First-principles data

BaSe₂S [P4̄2₁m]
functional: r2SCAN+rVV10
lattice contribution to the thermal conductivity along a at 300 K (Boltzmann transport, r2SCAN functional): 1.38 W/m-K
b-axis lattice thermal conductivity at 300 K from the Boltzmann transport equation with r2SCAN: 1.38 W/m-K
κ_ph ∥ c (300 K, BTE, r2SCAN): 1.33 W/m-K
κ-weighted median phonon MFP (r2SCAN, BTE, 300 K): 14.0 nm
isotopically pure average lattice thermal conductivity at 300 K (r2SCAN, BTE): 1.37 W/m-K
Γ_4ph/Γ_total of heat-carrying phonons at 300 K (r2SCAN, BTE): 10.1 %

LiNbO3-type MgTiO3 [R3c]
functional: r²SCAN
lattice contribution to the thermal conductivity along a at 300 K (Boltzmann transport, r2SCAN functional): 12.62 W/m-K
b-axis lattice thermal conductivity at 300 K from the Boltzmann transport equation with r2SCAN: 12.62 W/m-K
κ_ph ∥ c (300 K, BTE, r2SCAN): 12.27 W/m-K
κ-weighted median phonon MFP (r2SCAN, BTE, 300 K): 32.0 nm
isotopically pure average lattice thermal conductivity at 300 K (r2SCAN, BTE): 12.66 W/m-K
Γ_4ph/Γ_total of heat-carrying phonons at 300 K (r2SCAN, BTE): 3.9 %
lab value: MgTiO3 (R-3): thermal conductivity 6.7 W/(m K) (ceramic, 298 K, 1.7% porosity), thermal conductivity 7.53 W/(m K) (commercial dielectric ceramic grade)

yttrium iridium oxide Y₆IrO₁₂ [R3̄]
functional: r²SCAN
remark: without scattering by spins
lattice contribution to the thermal conductivity along a at 300 K (Boltzmann transport, r2SCAN functional): 5.03 W/m-K
b-axis lattice thermal conductivity at 300 K from the Boltzmann transport equation with r2SCAN: 5.03 W/m-K
κ_ph ∥ c (300 K, BTE, r2SCAN): 6.36 W/m-K
isotopically pure average lattice thermal conductivity at 300 K (r2SCAN, BTE): 5.47 W/m-K
r2SCAN Boltzmann-transport lattice thermal conductivity κ_l along the best-conducting direction at 300 K: 6.36 W/m-K

indium niobium oxide InNb₃O₉ [P2₁]
functional: r²SCAN
lattice contribution to the thermal conductivity along a at 300 K (Boltzmann transport, r2SCAN functional): 1.69 W/m-K
b-axis lattice thermal conductivity at 300 K from the Boltzmann transport equation with r2SCAN: 2.10 W/m-K
κ_ph ∥ c (300 K, BTE, r2SCAN): 1.92 W/m-K
κ-weighted median phonon MFP (r2SCAN, BTE, 300 K): 2.7 nm
isotopically pure average lattice thermal conductivity at 300 K (r2SCAN, BTE): 1.90 W/m-K
Γ_4ph/Γ_total of heat-carrying phonons at 300 K (r2SCAN, BTE): 13.8 %

gadolinium aluminum oxide Gd₃AlO [Pm3̄m]
functional: r2SCAN+rVV10
remark: without scattering by electrons or spins; metallic, and in good metals electrons carry most of the heat; the lattice part leaves out scattering by electrons, so may be too high
lattice contribution to the thermal conductivity along a at 300 K (Boltzmann transport, r2SCAN functional): 7.97 W/m-K
b-axis lattice thermal conductivity at 300 K from the Boltzmann transport equation with r2SCAN: 7.97 W/m-K
κ_ph ∥ c (300 K, BTE, r2SCAN): 7.97 W/m-K
isotopically pure average lattice thermal conductivity at 300 K (r2SCAN, BTE): 8.17 W/m-K
r2SCAN Boltzmann-transport lattice thermal conductivity κ_l along the best-conducting direction at 300 K: 7.97 W/m-K

magnesium aluminium oxide spinel [Fd3̄m]
functional: r2SCAN+rVV10
lattice contribution to the thermal conductivity along a at 300 K (Boltzmann transport, r2SCAN functional): 37.03 W/m-K
b-axis lattice thermal conductivity at 300 K from the Boltzmann transport equation with r2SCAN: 37.03 W/m-K
κ_ph ∥ c (300 K, BTE, r2SCAN): 37.03 W/m-K
κ-weighted median phonon MFP (r2SCAN, BTE, 300 K): 91.5 nm
isotopically pure average lattice thermal conductivity at 300 K (r2SCAN, BTE): 37.61 W/m-K
Γ_4ph/Γ_total of heat-carrying phonons at 300 K (r2SCAN, BTE): 2.6 %
lab value: thermal conductivity 15.1 W/(m K) (spinel, ceramic), thermal conductivity 0.15 W/(cm K), or 15 W/(m K) (spinel, single crystal, 298 K)

ordered Ga₀.₇₅Al₀.₂₅Se [P6₃mc]
functional: r2SCAN+rVV10
lattice contribution to the thermal conductivity along a at 300 K (Boltzmann transport, r2SCAN functional): 25.54 W/m-K
b-axis lattice thermal conductivity at 300 K from the Boltzmann transport equation with r2SCAN: 25.54 W/m-K
κ_ph ∥ c (300 K, BTE, r2SCAN): 0.85 W/m-K
κ-weighted median phonon MFP (r2SCAN, BTE, 300 K): 111.9 nm
isotopically pure average lattice thermal conductivity at 300 K (r2SCAN, BTE): 18.62 W/m-K
Γ_4ph/Γ_total of heat-carrying phonons at 300 K (r2SCAN, BTE): 8.6 %

orthorhombic distrontium germanide
functional: r²SCAN
lattice contribution to the thermal conductivity along a at 300 K (Boltzmann transport, r2SCAN functional): 1.17 W/m-K
b-axis lattice thermal conductivity at 300 K from the Boltzmann transport equation with r2SCAN: 1.23 W/m-K
κ_ph ∥ c (300 K, BTE, r2SCAN): 1.26 W/m-K
κ-weighted median phonon MFP (r2SCAN, BTE, 300 K): 10.5 nm
isotopically pure average lattice thermal conductivity at 300 K (r2SCAN, BTE): 1.23 W/m-K
Γ_4ph/Γ_total of heat-carrying phonons at 300 K (r2SCAN, BTE): 9.0 %